Relaxed structures from a DFT study of the P vacancy at the In core of the 30° Shockley partial in InP (F-43m)

They can include metastable forms and reference structures, such as a clean host or a free molecule. Learned potentials proposed many of the starting structures, and made any amorphous part.

The defect in the perfect supercell (In288P287, charge +3), relaxed in r2SCAN:
575
Lattice="21.7031 -20.4618 0 21.7031 20.4618 0 0 0 16.707" pbc="T T T"
P 21.707 -17.899 0.003
In 24.124 -17.049 0.002
P 16.881 -14.482 0.002
P 24.113 -14.493 0.002
In 19.296 -13.632 0.003
In 26.524 -13.647 0.003
P 12.058 -11.079 0
P 19.29 -11.079 0.001
P 26.517 -11.087 0.002
In 14.469 -10.224 0.001
In 21.7 -10.229 0.002
In 28.923 -10.246 0.009
P 14.468 -7.67 0.001
P 21.699 -7.672 0
P 28.924 -7.68 0
In 31.328 -6.862 0.05
In 9.649 -6.819 0.001
In 16.878 -6.818 0.001
In 24.104 -6.821 0.001
P 9.647 -4.263 0.001
P 16.878 -4.263 0.001
P 24.104 -4.264 -0.001
In 4.836 -3.409 0.001
In 12.059 -3.412 0.002
In 19.285 -3.41 0.001
In 26.501 -3.402 -0.001
P 4.827 -0.853 0.001
P 12.057 -0.854 0.001
P 19.288 -0.853 0
P 26.512 -0.85 0.001
P 41.004 -0.847 0.003
In 0.025 0.011 0.002
In 7.241 -0.003 0.001
In 14.468 -0.006 0.001
In 21.695 0 0
In 28.903 0.024 0.016
P 7.235 2.556 0.001
P 14.468 2.554 0.001
P 21.701 2.557 0
P 28.93 2.57 0.001
P 36.175 2.575 0
In 9.647 3.399 0.002
In 16.879 3.399 0
In 24.107 3.412 0.001
In 31.333 3.431 -0.002
In 38.594 3.433 0.01
P 9.643 5.963 0.002
P 16.883 5.963 0
P 24.115 5.968 0
P 31.348 5.979 -0.001
In 12.055 6.796 0.001
In 19.297 6.805 0.002
In 26.523 6.825 0
In 33.759 6.832 0
P 12.056 9.371 0.002
P 19.302 9.368 0.004
P 26.528 9.379 0
In 14.484 10.159 0.023
In 21.717 10.222 0
In 28.939 10.235 0.001
P 14.502 12.772 0.049
P 21.717 12.783 0.004
P 28.94 12.79 0.001
In 24.133 13.64 0.003
P 24.123 16.197 0.001
In 19.368 17.062 0.025
P 38.613 -4.287 0.05
In 36.205 0.037 0.05
In 33.487 -3.215 0.459
In 20.511 -17.038 2.092
P 20.499 -14.487 2.09
P 27.727 -14.498 2.09
In 15.677 -13.627 2.092
In 22.911 -13.639 2.091
P 15.674 -11.076 2.09
P 22.904 -11.083 2.09
P 30.133 -11.095 2.092
In 10.852 -10.225 2.089
In 18.086 -10.225 2.09
In 25.311 -10.236 2.092
P 10.852 -7.671 2.089
P 18.084 -7.67 2.089
P 25.31 -7.677 2.088
P 32.537 -7.701 2.113
In 34.927 -6.862 2.122
In 13.264 -6.818 2.09
In 20.492 -6.819 2.089
In 27.713 -6.832 2.096
P 6.032 -4.263 2.09
P 13.262 -4.263 2.09
P 20.492 -4.263 2.089
P 27.702 -4.272 2.089
P 35.002 -4.287 2.123
In 8.446 -3.411 2.09
In 15.672 -3.412 2.089
In 22.897 -3.408 2.089
In 30.08 -3.4 2.127
In 37.405 -3.358 2.123
P 1.212 -0.851 2.091
P 8.442 -0.854 2.09
P 15.673 -0.854 2.089
P 22.901 -0.853 2.089
P 30.137 -0.848 2.087
P 37.399 -0.825 2.114
In 3.629 0.002 2.09
In 10.854 -0.006 2.09
In 18.082 -0.004 2.089
In 25.303 0.006 2.092
In 39.826 0.026 2.099
In 32.524 0.056 2.126
P 3.619 2.558 2.091
P 10.851 2.554 2.09
P 18.085 2.556 2.089
P 25.316 2.56 2.088
P 32.554 2.59 2.088
P 39.797 2.572 2.092
In 6.032 3.404 2.09
In 13.262 3.398 2.089
In 20.495 3.405 2.089
In 27.72 3.422 2.092
In 34.971 3.434 2.096
P 13.262 5.962 2.09
P 20.5 5.964 2.09
P 27.73 5.974 2.089
P 34.968 5.98 2.089
In 8.434 6.803 2.091
In 15.677 6.792 2.091
In 22.911 6.817 2.089
In 30.139 6.83 2.089
P 15.689 9.362 2.108
P 22.914 9.376 2.09
P 30.144 9.382 2.088
In 10.84 10.189 2.099
In 18.103 10.215 2.091
In 25.326 10.23 2.089
P 18.097 12.782 2.096
P 25.327 12.787 2.091
In 20.52 13.63 2.091
In 27.74 13.642 2.09
P 20.52 16.19 2.109
In 22.939 17.057 2.093
P 21.708 -17.9 4.179
In 24.122 -17.049 4.179
P 16.882 -14.485 4.178
P 24.113 -14.493 4.179
In 19.295 -13.633 4.179
In 26.524 -13.647 4.179
P 12.058 -11.077 4.177
P 19.29 -11.079 4.178
P 26.52 -11.087 4.178
In 14.469 -10.223 4.178
In 21.699 -10.229 4.179
In 28.926 -10.244 4.181
P 14.468 -7.67 4.178
P 21.697 -7.673 4.177
P 28.925 -7.681 4.18
In 9.649 -6.819 4.178
In 16.878 -6.818 4.178
In 24.103 -6.822 4.178
In 31.322 -6.829 4.197
P 9.648 -4.263 4.178
P 16.878 -4.262 4.178
P 24.105 -4.265 4.177
P 31.345 -4.267 4.176
P 38.595 -4.266 4.18
In 4.836 -3.41 4.179
In 12.059 -3.412 4.178
In 19.285 -3.41 4.177
In 26.503 -3.405 4.186
In 33.744 -3.398 4.224
P 4.827 -0.853 4.178
P 12.057 -0.854 4.178
P 19.288 -0.853 4.177
P 26.52 -0.851 4.176
P 33.763 -0.846 4.176
P 41.007 -0.848 4.183
In 0.019 0.009 4.181
In 7.24 -0.003 4.178
In 14.468 -0.006 4.177
In 21.695 0 4.178
In 28.92 0.012 4.182
In 36.171 0.029 4.197
P 7.234 2.555 4.178
P 14.468 2.554 4.177
P 21.701 2.556 4.177
P 28.934 2.563 4.176
P 36.175 2.574 4.18
In 9.646 3.4 4.178
In 16.879 3.4 4.178
In 24.108 3.412 4.177
In 31.336 3.43 4.185
In 38.592 3.427 4.181
P 9.644 5.961 4.178
P 16.883 5.962 4.18
P 24.115 5.968 4.177
P 31.349 5.978 4.177
In 12.055 6.8 4.18
In 19.295 6.812 4.177
In 26.524 6.824 4.178
In 33.759 6.834 4.178
P 12.057 9.365 4.182
P 19.298 9.374 4.18
P 26.529 9.379 4.177
In 14.465 10.211 4.184
In 21.713 10.224 4.178
In 28.94 10.235 4.177
P 14.476 12.779 4.179
P 21.711 12.784 4.181
P 28.941 12.79 4.178
In 16.889 13.636 4.18
In 24.127 13.64 4.178
P 24.124 16.197 4.181
In 19.311 17.062 4.185
In 20.508 -17.042 6.266
P 20.498 -14.489 6.266
P 27.729 -14.498 6.266
In 15.677 -13.629 6.266
In 22.91 -13.639 6.267
P 15.674 -11.077 6.266
P 22.905 -11.083 6.266
P 30.137 -11.093 6.265
In 10.852 -10.225 6.266
In 18.085 -10.225 6.266
In 25.312 -10.236 6.266
P 10.853 -7.671 6.266
P 18.083 -7.671 6.266
P 25.309 -7.677 6.265
P 32.552 -7.685 6.264
In 13.264 -6.818 6.267
In 20.492 -6.819 6.266
In 27.71 -6.825 6.265
In 34.958 -6.843 6.263
P 6.034 -4.264 6.266
P 13.262 -4.262 6.267
P 20.491 -4.263 6.266
P 27.725 -4.266 6.264
P 34.99 -4.279 6.261
In 8.447 -3.412 6.266
In 15.673 -3.411 6.266
In 22.896 -3.409 6.264
In 30.122 -3.402 6.262
In 37.396 -3.395 6.264
P 1.215 -0.852 6.266
P 8.441 -0.854 6.266
P 15.672 -0.854 6.266
P 22.905 -0.853 6.265
P 30.139 -0.85 6.263
P 37.388 -0.845 6.264
In 3.63 0.002 6.266
In 10.853 -0.006 6.267
In 18.081 -0.004 6.265
In 25.308 0.005 6.264
In 32.54 0.018 6.262
In 39.804 0.019 6.265
P 3.619 2.557 6.267
P 10.851 2.553 6.266
P 18.085 2.555 6.265
P 25.317 2.559 6.264
P 32.556 2.566 6.264
P 39.795 2.567 6.266
In 6.032 3.405 6.266
In 13.263 3.397 6.266
In 20.494 3.406 6.265
In 27.722 3.418 6.264
In 34.964 3.434 6.265
P 13.264 5.959 6.265
P 20.499 5.966 6.265
P 27.732 5.971 6.264
P 34.967 5.981 6.266
In 8.436 6.806 6.266
In 15.674 6.806 6.265
In 22.91 6.817 6.265
In 30.139 6.831 6.264
P 15.679 9.372 6.265
P 22.914 9.375 6.265
P 30.144 9.383 6.265
In 10.839 10.211 6.265
In 18.092 10.222 6.265
In 25.326 10.231 6.265
P 18.09 12.786 6.265
P 25.325 12.787 6.266
In 20.509 13.638 6.265
In 27.739 13.642 6.266
P 20.506 16.197 6.266
In 22.924 17.056 6.266
In 28.926 -10.244 8.349
P 28.925 -7.681 8.35
In 31.322 -6.828 8.331
P 31.344 -4.267 8.349
P 38.595 -4.266 8.349
In 26.502 -3.405 8.342
In 33.743 -3.397 8.297
P 33.763 -0.846 8.349
P 41.007 -0.848 8.348
In 28.919 0.012 8.345
In 36.171 0.029 8.331
P 36.175 2.573 8.349
In 31.336 3.431 8.342
In 38.592 3.427 8.35
P 12.057 9.365 8.347
P 19.298 9.374 8.349
In 14.465 10.211 8.345
P 14.476 12.78 8.348
P 21.711 12.784 8.349
In 16.889 13.636 8.349
In 19.31 17.062 8.345
P 21.708 -17.9 8.354
In 24.122 -17.049 8.354
P 16.882 -14.485 8.354
P 24.113 -14.493 8.355
In 19.295 -13.633 8.354
In 26.524 -13.647 8.353
P 12.058 -11.077 8.355
P 19.289 -11.08 8.354
P 26.52 -11.088 8.354
In 14.469 -10.223 8.354
In 21.699 -10.229 8.354
P 14.468 -7.67 8.355
P 21.697 -7.673 8.355
In 9.649 -6.819 8.355
In 16.878 -6.818 8.354
In 24.103 -6.822 8.353
P 9.648 -4.263 8.355
P 16.878 -4.262 8.354
P 24.104 -4.265 8.352
In 4.836 -3.41 8.354
In 12.059 -3.412 8.355
In 19.286 -3.41 8.354
P 4.827 -0.853 8.355
P 12.057 -0.854 8.355
P 19.288 -0.853 8.354
P 26.52 -0.851 8.352
In 0.019 0.009 8.351
In 7.24 -0.003 8.355
In 14.468 -0.006 8.355
In 21.695 0 8.352
P 7.234 2.555 8.354
P 14.468 2.554 8.355
P 21.701 2.556 8.352
P 28.934 2.563 8.352
In 9.646 3.4 8.354
In 16.879 3.4 8.353
In 24.108 3.412 8.352
P 9.644 5.961 8.354
P 16.883 5.962 8.35
P 24.115 5.968 8.352
P 31.348 5.979 8.352
In 12.055 6.8 8.351
In 19.295 6.812 8.352
In 26.524 6.824 8.351
In 33.759 6.834 8.353
P 26.529 9.379 8.353
In 21.713 10.224 8.351
In 28.94 10.235 8.354
P 28.941 12.789 8.354
In 24.127 13.64 8.353
P 24.123 16.197 8.351
In 20.511 -17.039 10.441
P 20.498 -14.487 10.442
P 27.727 -14.499 10.442
In 15.677 -13.627 10.44
In 22.911 -13.639 10.442
P 15.674 -11.076 10.443
P 22.904 -11.083 10.443
P 30.133 -11.095 10.439
In 10.852 -10.225 10.443
In 18.086 -10.225 10.442
In 25.311 -10.236 10.44
P 10.852 -7.671 10.443
P 18.084 -7.671 10.443
P 25.31 -7.677 10.442
P 32.537 -7.701 10.414
In 34.926 -6.861 10.405
In 13.264 -6.818 10.443
In 20.492 -6.819 10.443
In 27.713 -6.833 10.434
P 6.032 -4.263 10.443
P 13.263 -4.262 10.444
P 20.492 -4.263 10.442
P 27.7 -4.272 10.44
P 35 -4.286 10.4
In 8.446 -3.411 10.443
In 15.673 -3.412 10.443
In 22.897 -3.408 10.441
In 30.079 -3.4 10.399
In 37.403 -3.358 10.406
P 1.212 -0.851 10.441
P 8.441 -0.854 10.443
P 15.673 -0.854 10.443
P 22.901 -0.853 10.441
P 30.137 -0.848 10.44
P 37.399 -0.826 10.415
In 3.629 0.002 10.443
In 10.854 -0.006 10.443
In 18.082 -0.004 10.442
In 25.303 0.006 10.436
In 39.826 0.026 10.431
In 32.524 0.058 10.398
P 3.619 2.558 10.443
P 10.851 2.554 10.443
P 18.085 2.556 10.442
P 25.316 2.56 10.44
P 32.553 2.591 10.439
P 39.796 2.572 10.439
In 6.032 3.404 10.442
In 13.262 3.397 10.443
In 20.495 3.405 10.44
In 27.72 3.422 10.436
In 34.972 3.434 10.434
P 13.262 5.962 10.441
P 20.5 5.964 10.439
P 27.73 5.974 10.441
P 34.968 5.98 10.442
In 8.434 6.803 10.44
In 15.677 6.793 10.439
In 22.911 6.817 10.44
In 30.139 6.83 10.44
P 15.689 9.362 10.422
P 22.914 9.376 10.44
P 30.144 9.382 10.442
In 10.84 10.189 10.43
In 18.103 10.215 10.438
In 25.326 10.23 10.441
P 18.097 12.782 10.433
P 25.327 12.787 10.44
In 20.52 13.63 10.438
In 27.74 13.642 10.442
P 20.52 16.19 10.421
In 22.938 17.057 10.439
In 33.484 -3.215 12.064
P 21.707 -17.899 12.53
In 24.124 -17.049 12.531
P 16.881 -14.483 12.53
P 24.113 -14.493 12.531
In 19.296 -13.632 12.53
In 26.524 -13.648 12.53
P 12.058 -11.078 12.532
P 19.29 -11.079 12.531
P 26.517 -11.087 12.53
In 14.469 -10.224 12.531
In 21.7 -10.229 12.531
In 28.923 -10.246 12.521
P 14.468 -7.67 12.532
P 21.698 -7.673 12.532
P 28.924 -7.68 12.529
In 31.327 -6.863 12.478
In 9.649 -6.819 12.531
In 16.878 -6.818 12.531
In 24.104 -6.822 12.53
P 9.647 -4.263 12.532
P 16.878 -4.263 12.531
P 24.104 -4.264 12.531
P 31.289 -4.287 12.535
P 38.611 -4.286 12.479
In 4.836 -3.409 12.531
In 12.059 -3.412 12.532
In 19.285 -3.41 12.53
In 26.501 -3.402 12.53
P 4.827 -0.853 12.531
P 12.057 -0.854 12.532
P 19.288 -0.853 12.53
P 26.512 -0.85 12.527
P 33.765 -0.788 12.535
P 41.004 -0.847 12.528
In 0.025 0.011 12.53
In 7.241 -0.003 12.531
In 14.468 -0.006 12.531
In 21.695 0 12.529
In 28.903 0.023 12.511
In 36.205 0.035 12.479
P 7.235 2.556 12.531
P 14.468 2.554 12.531
P 21.701 2.557 12.529
P 28.93 2.57 12.527
P 36.174 2.574 12.529
In 9.647 3.399 12.531
In 16.879 3.399 12.53
In 24.107 3.412 12.528
In 31.333 3.432 12.529
In 38.593 3.432 12.521
P 9.643 5.962 12.53
P 16.883 5.963 12.53
P 24.115 5.968 12.529
P 31.348 5.979 12.53
In 12.055 6.796 12.53
In 19.297 6.805 12.528
In 26.524 6.824 12.529
In 33.759 6.832 12.53
P 12.055 9.37 12.527
P 19.302 9.368 12.525
P 26.528 9.379 12.53
In 14.483 10.159 12.506
In 21.717 10.222 12.53
In 28.939 10.235 12.53
P 14.501 12.773 12.478
P 21.717 12.783 12.526
P 28.94 12.79 12.53
In 16.939 13.601 12.543
In 24.133 13.64 12.528
P 24.122 16.197 12.53
In 19.368 17.062 12.505
In 20.52 -17.034 14.62
P 20.499 -14.484 14.62
P 27.726 -14.498 14.62
In 15.676 -13.63 14.619
In 22.913 -13.637 14.62
P 15.673 -11.078 14.62
P 22.906 -11.081 14.62
P 30.116 -11.098 14.619
In 10.852 -10.225 14.62
In 18.085 -10.226 14.62
In 25.314 -10.234 14.619
P 10.852 -7.671 14.62
P 18.083 -7.671 14.62
P 25.315 -7.674 14.619
P 32.496 -7.689 14.617
In 34.967 -7.393 14.618
In 13.263 -6.818 14.62
In 20.491 -6.819 14.62
In 27.716 -6.825 14.618
P 6.033 -4.264 14.62
P 13.262 -4.262 14.62
P 20.491 -4.263 14.619
P 27.716 -4.266 14.618
In 8.446 -3.411 14.62
In 15.672 -3.412 14.62
In 22.895 -3.408 14.619
In 30.088 -3.359 14.617
In 37.921 -3.217 14.619
P 1.213 -0.851 14.62
P 8.442 -0.854 14.62
P 15.673 -0.854 14.62
P 22.902 -0.852 14.618
P 30.107 -0.826 14.617
P 37.376 -0.789 14.618
In 3.631 0.002 14.62
In 10.854 -0.006 14.62
In 18.082 -0.004 14.619
In 25.304 0.008 14.617
In 32.488 0.036 14.616
In 39.849 0.057 14.619
P 3.618 2.558 14.62
P 10.851 2.555 14.62
P 18.086 2.555 14.619
P 25.314 2.561 14.618
P 32.553 2.574 14.617
P 39.795 2.591 14.619
In 6.032 3.404 14.62
In 13.263 3.397 14.619
In 20.495 3.405 14.618
In 27.717 3.421 14.618
In 34.966 3.429 14.618
P 13.263 5.962 14.619
P 20.5 5.964 14.618
P 27.73 5.973 14.618
P 34.967 5.975 14.619
In 8.434 6.795 14.619
In 15.677 6.797 14.618
In 22.911 6.816 14.618
In 30.138 6.832 14.618
P 15.68 9.371 14.618
P 22.915 9.375 14.618
P 30.144 9.384 14.619
In 10.82 10.159 14.618
In 18.106 10.192 14.618
In 25.328 10.23 14.619
P 18.125 12.763 14.618
P 25.326 12.788 14.619
In 20.542 13.637 14.618
In 27.74 13.642 14.619
P 20.509 16.197 14.618
In 22.935 17.057 14.619
P 31.291 -4.287 16.697
P 33.766 -0.788 16.696
In 16.939 13.601 16.693
